First-principles data

2H-MoS2 (P63/mmc) with 6.25% of the S atoms replaced by Te (2.3×10²¹ cm⁻³), bulk layered compound, periodic impurities in the neutral charge state, lattice vectors from r2SCAN+rVV10 before doping, SOC off by HSE06 on r²SCAN+rVV10 geometries (remark: not checked against measurements) => E_C,K − E_CBM (undoped host) 0.002 eV, change in the K-point conduction valley energy measured from the band edge due to doping 0.166 eV